r2SCAN+SOC predicts that Ni₃S₃SeV in R3m has a Se orbital magnetic moment (spin quantization axis along c) of 0.004 Bohr magnetons and an orbital moment per Se atom (M ∥ a) of 0.002 Bohr magnetons.

r2SCAN+SOC predicts that ZnVP2O7 in P-1 has a vanadium orbital moment m_orb for the [0.91 1 −0.55] spin direction of -0.028 Bohr magnetons and a vanadium orbital moment m_orb for the [1 −0.58 0.29] spin direction of -0.027 Bohr magnetons.